Calculated properties

trigonal Rb$_{2}$CrF$_{6}$ (space group P$\bar{3}$m1) by DFT-PBE → theoretical bandgap 0.13 eV
cubic MnNi$_{6}$AlH$_{2}$ (space group Fm$\bar{3}$m) by DFT-r2SCAN → theoretical bandgap 0.00 eV
ZrMn$_{2}$ Laves phase, NM calculation by DFT-r2SCAN → theoretical bandgap 0.00 eV
double perovskite Cs$_{2}$AgGaBr$_{6}$ by DFT-HSE06 → theoretical bandgap 1.05 eV
Cs2HfF6 (space group Fm-3m) by HSEsol → theoretical bandgap 9.44 eV
ThTiO4 (space group I41/a) by DFT-HSE06 → theoretical bandgap 5.46 eV
cubic ordered SrZr$_{0.5}$Ti$_{0.5}$O$_{3}$ (space group Fm$\bar{3}$m) by r2SCANh → theoretical bandgap 3.79 eV
Rb2Na3IO6 (space group C2/m) by DFT-HSE06 → theoretical bandgap 4.05 eV
tetragonal Cs$_{2}$CrSnCl$_{6}$ (space group I4/mmm) by r2SCAN+rVV10 → theoretical bandgap 0.00 eV
cubic Rb$_{2}$NaYbF$_{6}$ (space group Fm$\bar{3}$m) by DFT-PBEsol → theoretical bandgap 0.00 eV
tetragonal TlAuS$_{2}$ (space group P4/mbm) by DFT-HSE06 → theoretical bandgap 0.36 eV
monoclinic lanthanum sulfide bromide (space group P2$_{1}$/c) by r2SCAN+D4 → theoretical bandgap 3.08 eV
monoclinic aluminum tantalate (space group C2/m) by DFT-HSE06 → theoretical bandgap 5.78 eV
Rb3SbAs6 (space group R3) by DFT-r2SCAN → theoretical bandgap 1.63 eV
monoclinic Cu$_{2}$PdCl$_{4}$ (space group C2/m) by HSEsol → theoretical bandgap 1.55 eV
SrFeO4 (space group I41/amd) by r2SCANh → theoretical bandgap 2.75 eV
trigonal Ca$_{5}$Ni$_{13}$Ga$_{2}$ (space group P$\bar{3}$m1) by r2SCAN+rVV10 → theoretical bandgap 0.00 eV
scheelite-type silver pertechnetate (space group I4$_{1}$/a) by DFT-r2SCAN → theoretical bandgap 1.72 eV
orthorhombic YMnGa (space group Imma) by DFT-r2SCAN → theoretical bandgap 0.00 eV
tetragonal CuBe$_{2}$AlSe$_{4}$ (space group I$\bar{4}$) by DFT-HSE06 → theoretical bandgap 3.02 eV
rhombohedral CuNbBr$_{6}$ (space group R$\bar{3}$) by r2SCAN+D4 → theoretical bandgap 0.67 eV
orthorhombic chromium trioxide (space group Ama2) by r2SCAN+U+rVV10 → theoretical bandgap 2.26 eV; vs observed: band gap = 2.0 eV
monoclinic B$_{2}$SeS$_{2}$ (space group Cm) by DFT-HSE06 → theoretical bandgap 2.92 eV
triclinic K$_{2}$Sr$_{2}$Mo$_{3}$O$_{12}$ (space group P1) by DFT-r2SCAN → theoretical bandgap 4.67 eV